Computed values

Task: estimate the r2SCAN result for La₅Y₂In₄ [P2/m].
Answer: average volume of lanthanum atoms by Bader partitioning 29.9 Å³, average volume of yttrium atoms by Bader partitioning 19.5 Å³ and average volume of indium atoms by Bader partitioning 37.7 Å³